{"compound": "K + Sn system (two neutral atoms in free space)", "system": "lowest electronic state found, relative to the separate atoms", "method": "scalar-relativistic Hartree-Fock", "remark": "not checked against measurements", "interaction energy (1.2 Å apart) [eV]": 79.34, "interaction energy (1.3 Å apart) [eV]": 55.89, "interaction energy (1.4 Å apart) [eV]": 39.47, "interaction energy (1.5 Å apart) [eV]": 28.04, "interaction energy (1.6 Å apart) [eV]": 20.13, "interaction energy (1.8 Å apart) [eV]": 10.79}
{"compound": "an isolated pair of neutral Y and Ta atoms", "system": "lowest electronic state found, relative to the separate atoms", "method": "scalar-relativistic CCSD(T)", "remark": "not checked against measurements; lacks spin-orbit coupling, which matters here; less sure, as one determinant describes the pair poorly", "interaction energy (2.2 Å apart) [eV]": -1.215}
{"compound": "Ar + Pb system (two neutral atoms in free space)", "system": "lowest electronic state found, relative to the separate atoms", "method": "scalar-relativistic CCSD(T)", "remark": "not checked against measurements; lacks spin-orbit coupling, which matters here", "interaction energy (1 Å apart) [eV]": 183.2, "interaction energy (1.1 Å apart) [eV]": 124.2, "interaction energy (1.2 Å apart) [eV]": 85.44, "interaction energy (1.3 Å apart) [eV]": 59.23, "interaction energy (1.4 Å apart) [eV]": 41.19, "interaction energy (1.5 Å apart) [eV]": 28.68}
{"compound": "an isolated pair of neutral P and La atoms", "system": "lowest electronic state found, relative to the separate atoms", "method": "scalar-relativistic MP2", "remark": "not checked against measurements", "interaction energy (0.5 Å apart) [eV]": 1495.7, "interaction energy (0.6 Å apart) [eV]": 874.5, "interaction energy (0.7 Å apart) [eV]": 525.9, "interaction energy (0.8 Å apart) [eV]": 336.5, "interaction energy (0.9 Å apart) [eV]": 229.2, "interaction energy (1 Å apart) [eV]": 158.3}
{"compound": "an isolated pair of neutral H and Si atoms", "system": "lowest electronic state found, relative to the separate atoms", "method": "scalar-relativistic PBE0", "remark": "not checked against measurements", "interaction energy (0.6 Å apart) [eV]": 34.92, "interaction energy (0.7 Å apart) [eV]": 20.75, "interaction energy (0.8 Å apart) [eV]": 11.59, "interaction energy (0.9 Å apart) [eV]": 5.712, "interaction energy (1 Å apart) [eV]": 1.986, "interaction energy (1.1 Å apart) [eV]": -0.336}
{"compound": "He + Lu system (two neutral atoms in free space)", "system": "lowest electronic state found, relative to the separate atoms", "method": "scalar-relativistic LDA", "remark": "not checked against measurements", "interaction energy (0.1 Å apart) [eV]": 8863.6, "interaction energy (0.125 Å apart) [eV]": 6075.7, "interaction energy (0.15 Å apart) [eV]": 4363.2, "interaction energy (0.2 Å apart) [eV]": 2432.7, "interaction energy (0.25 Å apart) [eV]": 1469.3, "interaction energy (0.3 Å apart) [eV]": 951.1}
{"compound": "an isolated pair of neutral V and Ga atoms", "system": "lowest electronic state found, relative to the separate atoms", "method": "scalar-relativistic PBE0", "remark": "not checked against measurements", "interaction energy (0.25 Å apart) [eV]": 7728.1, "interaction energy (0.3 Å apart) [eV]": 5004.9, "interaction energy (0.35 Å apart) [eV]": 3427.9, "interaction energy (0.4 Å apart) [eV]": 2442.6, "interaction energy (0.45 Å apart) [eV]": 1699.2, "interaction energy (0.5 Å apart) [eV]": 1199.1}
{"compound": "B + Re system (two neutral atoms in free space)", "system": "lowest electronic state found, relative to the separate atoms", "method": "scalar-relativistic ωB97M-V", "remark": "not checked against measurements; lacks spin-orbit coupling, which matters here", "interaction energy (0.7 Å apart) [eV]": 189.5, "interaction energy (0.8 Å apart) [eV]": 111.5, "interaction energy (0.9 Å apart) [eV]": 66.63, "interaction energy (1 Å apart) [eV]": 39.74, "interaction energy (1.1 Å apart) [eV]": 22.76, "interaction energy (1.2 Å apart) [eV]": 12.15}
{"compound": "Ag + La system (two neutral atoms in free space)", "system": "lowest electronic state found, relative to the separate atoms", "method": "scalar-relativistic ωB97M-V", "remark": "not checked against measurements", "interaction energy (2.4 Å apart) [eV]": -0.528}
{"compound": "Ne + Al system (two neutral atoms in free space)", "system": "lowest electronic state found, relative to the separate atoms", "method": "scalar-relativistic LDA", "remark": "not checked against measurements; the basis may hold a barely bound electron too tightly", "interaction energy (0.125 Å apart) [eV]": 6862.8}
{"compound": "Cr + Ni system (two neutral atoms in free space)", "system": "lowest electronic state found, relative to the separate atoms", "method": "scalar-relativistic LDA", "remark": "not checked against measurements", "interaction energy (2 Å apart) [eV]": -2.662}
{"compound": "Ca + Tl system (two neutral atoms in free space)", "system": "lowest electronic state found, relative to the separate atoms", "method": "scalar-relativistic MP2", "remark": "not checked against measurements; lacks spin-orbit coupling, which matters here", "interaction energy (2.8 Å apart) [eV]": 0.168}
{"compound": "Ca + Hf system (two neutral atoms in free space)", "system": "lowest electronic state found, relative to the separate atoms", "method": "scalar-relativistic Hartree-Fock", "remark": "not checked against measurements; lacks spin-orbit coupling, which matters here", "interaction energy (2.8 Å apart) [eV]": 0.320}
{"compound": "an isolated pair of neutral Ar and Sb atoms", "system": "lowest electronic state found, relative to the separate atoms", "method": "scalar-relativistic r2SCAN", "remark": "not checked against measurements", "interaction energy (0.25 Å apart) [eV]": 9557.9, "interaction energy (0.3 Å apart) [eV]": 6367.7, "interaction energy (0.35 Å apart) [eV]": 4303.0, "interaction energy (0.4 Å apart) [eV]": 3024.3, "interaction energy (0.45 Å apart) [eV]": 2199.9, "interaction energy (0.5 Å apart) [eV]": 1648.8}
{"compound": "Ag + Bi system (two neutral atoms in free space)", "system": "lowest electronic state found, relative to the separate atoms", "method": "scalar-relativistic PBE0", "remark": "not checked against measurements; lacks spin-orbit coupling, which matters here", "interaction energy (1.2 Å apart) [eV]": 142.1, "interaction energy (1.3 Å apart) [eV]": 92.10, "interaction energy (1.4 Å apart) [eV]": 59.62, "interaction energy (1.5 Å apart) [eV]": 38.25, "interaction energy (1.6 Å apart) [eV]": 24.35, "interaction energy (1.8 Å apart) [eV]": 9.282}
{"compound": "an isolated pair of neutral Ge and As atoms", "system": "lowest electronic state found, relative to the separate atoms", "method": "scalar-relativistic Hartree-Fock", "remark": "not checked against measurements", "interaction energy (0.25 Å apart) [eV]": 10711.1, "interaction energy (0.3 Å apart) [eV]": 7019.1, "interaction energy (0.35 Å apart) [eV]": 4635.4, "interaction energy (0.4 Å apart) [eV]": 3204.6, "interaction energy (0.45 Å apart) [eV]": 2309.6, "interaction energy (0.5 Å apart) [eV]": 1682.1}
{"compound": "an isolated pair of neutral Rb and Sr atoms", "system": "lowest electronic state found, relative to the separate atoms", "method": "scalar-relativistic PBE0", "remark": "not checked against measurements", "interaction energy (2.2 Å apart) [eV]": 5.097, "interaction energy (2.4 Å apart) [eV]": 3.236, "interaction energy (2.6 Å apart) [eV]": 2.183, "interaction energy (2.8 Å apart) [eV]": 1.533, "interaction energy (3 Å apart) [eV]": 1.100, "interaction energy (3.25 Å apart) [eV]": 0.667}
{"compound": "Li + Rh system (two neutral atoms in free space)", "system": "lowest electronic state found, relative to the separate atoms", "method": "scalar-relativistic CCSD(T)", "remark": "not checked against measurements", "interaction energy (0.1 Å apart) [eV]": 9136.4, "interaction energy (0.125 Å apart) [eV]": 6291.4, "interaction energy (0.15 Å apart) [eV]": 4553.0, "interaction energy (0.2 Å apart) [eV]": 2671.5, "interaction energy (0.25 Å apart) [eV]": 1733.6, "interaction energy (0.3 Å apart) [eV]": 1173.3}
{"compound": "K + Sb system (two neutral atoms in free space)", "system": "lowest electronic state found, relative to the separate atoms", "method": "scalar-relativistic MP2", "remark": "not checked against measurements", "interaction energy (2 Å apart) [eV]": 4.737, "interaction energy (2.2 Å apart) [eV]": 2.599, "interaction energy (2.4 Å apart) [eV]": 1.056, "interaction energy (2.6 Å apart) [eV]": 0.136, "interaction energy (2.8 Å apart) [eV]": -0.483}
{"compound": "P + Re system (two neutral atoms in free space)", "system": "lowest electronic state found, relative to the separate atoms", "method": "scalar-relativistic Hartree-Fock", "remark": "not checked against measurements; lacks spin-orbit coupling, which matters here", "interaction energy (0.9 Å apart) [eV]": 200.7, "interaction energy (1 Å apart) [eV]": 127.2, "interaction energy (1.1 Å apart) [eV]": 82.15, "interaction energy (1.2 Å apart) [eV]": 53.62, "interaction energy (1.3 Å apart) [eV]": 35.06, "interaction energy (1.4 Å apart) [eV]": 22.24}
{"compound": "Zr + Pd system (two neutral atoms in free space)", "system": "lowest electronic state found, relative to the separate atoms", "method": "scalar-relativistic ωB97M-V", "remark": "not checked against measurements", "interaction energy (0.7 Å apart) [eV]": 904.5, "interaction energy (0.8 Å apart) [eV]": 536.2, "interaction energy (0.9 Å apart) [eV]": 316.7, "interaction energy (1 Å apart) [eV]": 190.3, "interaction energy (1.1 Å apart) [eV]": 116.5, "interaction energy (1.2 Å apart) [eV]": 72.02}
{"compound": "an isolated pair of neutral Sb and Ir atoms", "system": "lowest electronic state found, relative to the separate atoms", "method": "scalar-relativistic ωB97M-V", "remark": "not checked against measurements; lacks spin-orbit coupling, which matters here", "interaction energy (1.1 Å apart) [eV]": 200.3, "interaction energy (1.2 Å apart) [eV]": 129.3, "interaction energy (1.3 Å apart) [eV]": 83.83, "interaction energy (1.4 Å apart) [eV]": 53.26, "interaction energy (1.5 Å apart) [eV]": 32.64, "interaction energy (1.6 Å apart) [eV]": 19.19}
{"compound": "N + Sr system (two neutral atoms in free space)", "system": "lowest electronic state found, relative to the separate atoms", "method": "scalar-relativistic PBE0", "remark": "not checked against measurements", "interaction energy (1.6 Å apart) [eV]": 0.426, "interaction energy (1.8 Å apart) [eV]": -1.104, "interaction energy (2 Å apart) [eV]": -1.305}
{"compound": "an isolated pair of neutral Rh and Bi atoms", "system": "lowest electronic state found, relative to the separate atoms", "method": "scalar-relativistic r2SCAN", "remark": "not checked against measurements", "interaction energy (0.9 Å apart) [eV]": 499.7, "interaction energy (1 Å apart) [eV]": 318.1, "interaction energy (1.1 Å apart) [eV]": 206.3}
{"compound": "W + Os system (two neutral atoms in free space)", "system": "lowest electronic state found, relative to the separate atoms", "method": "scalar-relativistic r2SCAN", "remark": "not checked against measurements; lacks spin-orbit coupling, which matters here", "interaction energy (1.8 Å apart) [eV]": -2.123, "interaction energy (2 Å apart) [eV]": -4.256}
{"compound": "Mg + Y system (two neutral atoms in free space)", "system": "lowest electronic state found, relative to the separate atoms", "method": "scalar-relativistic MP2", "remark": "not checked against measurements", "interaction energy (0.25 Å apart) [eV]": 5516.5, "interaction energy (0.3 Å apart) [eV]": 3596.0, "interaction energy (0.35 Å apart) [eV]": 2458.1, "interaction energy (0.4 Å apart) [eV]": 1755.8, "interaction energy (0.45 Å apart) [eV]": 1298.4, "interaction energy (0.5 Å apart) [eV]": 975.2}
{"compound": "Ag + Hg system (two neutral atoms in free space)", "system": "lowest electronic state found, relative to the separate atoms", "method": "scalar-relativistic CCSD(T)", "remark": "not checked against measurements", "interaction energy (1.6 Å apart) [eV]": 25.04, "interaction energy (1.8 Å apart) [eV]": 10.20, "interaction energy (2 Å apart) [eV]": 3.852, "interaction energy (2.2 Å apart) [eV]": 1.224, "interaction energy (2.4 Å apart) [eV]": 0.203, "interaction energy (2.6 Å apart) [eV]": -0.143}
{"compound": "an isolated pair of neutral H and W atoms", "system": "lowest electronic state found, relative to the separate atoms", "method": "scalar-relativistic ωB97M-V", "remark": "not checked against measurements", "interaction energy (0.3 Å apart) [eV]": 497.6, "interaction energy (0.35 Å apart) [eV]": 341.6, "interaction energy (0.4 Å apart) [eV]": 242.8}
{"compound": "P + Zn system (two neutral atoms in free space)", "system": "lowest electronic state found, relative to the separate atoms", "method": "scalar-relativistic CCSD(T)", "remark": "not checked against measurements", "interaction energy (0.5 Å apart) [eV]": 877.0, "interaction energy (0.6 Å apart) [eV]": 505.6, "interaction energy (0.7 Å apart) [eV]": 284.2, "interaction energy (0.8 Å apart) [eV]": 164.2, "interaction energy (0.9 Å apart) [eV]": 99.71, "interaction energy (1 Å apart) [eV]": 63.44}
{"compound": "Ca + Xe system (two neutral atoms in free space)", "system": "lowest electronic state found, relative to the separate atoms", "method": "scalar-relativistic MP2", "remark": "not checked against measurements", "interaction energy (0.25 Å apart) [eV]": 11010.3, "interaction energy (0.3 Å apart) [eV]": 7141.6, "interaction energy (0.35 Å apart) [eV]": 4825.2, "interaction energy (0.4 Å apart) [eV]": 3398.8, "interaction energy (0.45 Å apart) [eV]": 2481.6, "interaction energy (0.5 Å apart) [eV]": 1858.1}
{"compound": "Co + Zr system (two neutral atoms in free space)", "system": "lowest electronic state found, relative to the separate atoms", "method": "scalar-relativistic PBE0", "remark": "not checked against measurements", "interaction energy (0.25 Å apart) [eV]": 10946.4, "interaction energy (0.3 Å apart) [eV]": 7134.5, "interaction energy (0.35 Å apart) [eV]": 4747.4, "interaction energy (0.4 Å apart) [eV]": 3306.3, "interaction energy (0.45 Å apart) [eV]": 2365.6, "interaction energy (0.5 Å apart) [eV]": 1723.0}
{"compound": "Ne + Ir system (two neutral atoms in free space)", "system": "lowest electronic state found, relative to the separate atoms", "method": "scalar-relativistic ωB97M-V", "remark": "not checked against measurements; lacks spin-orbit coupling, which matters here", "interaction energy (1.5 Å apart) [eV]": 8.231, "interaction energy (1.6 Å apart) [eV]": 5.222, "interaction energy (1.8 Å apart) [eV]": 2.407, "interaction energy (2 Å apart) [eV]": 1.286, "interaction energy (2.2 Å apart) [eV]": 0.655, "interaction energy (2.4 Å apart) [eV]": 0.379}